perovskite BaZrO3 with 1 C for Zr in 8 formula units, stress-free, space group Cm, pseudocubic axes a ≤ b ≤ c; PBEsol (remark: not checked against measurements; the cell is polar, so this may be a frozen ferroelectric's response; includes local shifts around the defects); ionic polarization from formal charges 26.0 μC/cm²
oxygen-deficient La-doped rutile TiO2 (2 Ti-site La and 1 O vacancy in 8 f.u.), lowest arrangement found, (101) film clamped to the lattice of MoO2, space group P1, the ideal rutile cell's axes; r2SCAN+rVV10 (remark: not checked against measurements; the rutile cell is probably only metastable; the rutile cell is partly reconstructed; for one orientation of the dopants; the film keeps a shear from its dopants' order; undoped rutile TiO2 comes out much too soft; includes local shifts around the defects); ionic polarization from formal charges 10.9 μC/cm²
perovskite BaTiO3 with 1 Na for Ba and 1 Nb for Ti in 8 formula units, one quasi-random cell, stress-free, space group R3m, pseudocubic axes a ≤ b ≤ c; r2SCAN+rVV10 (remark: not checked against measurements; the cell is polar, so this may be a frozen ferroelectric's response; includes local shifts around the defects); ionic polarization from formal charges 21.5 μC/cm²